| compound | space group | case | theory | result |
|---|---|---|---|---|
| monoclinic CaMg5Ga2 | C2/m, #12 | - | GGA-PBEsol | density of states within about 0.4 eV of the Fermi energy 0.388 states/eV per atom |
| Sr2OTe | Cmcm | (110) surface, 16.2 Å film | r²SCAN | specific surface energy 0.69 J/m^2 |